At the ωB97X-D3(BJ) level, the gas-phase protolysis MgCp2 + CH3OH → Mg(CH3O)Cp + CpH shows a distance between the Mg and C atoms of the reacting bond in the first reactant of 2.32 Å, a Mayer bond order (MBO) of the reactive Mg–C bond in the first reactant of 1.33, a Hirshfeld charge of Mg in the first reactant of 0.49 e, a H–O interatomic distance for the bond undergoing reaction in the second reactant of 0.96 Å and a Mayer bond order of the second reactant's reacting hydrogen–oxygen bond of 0.98.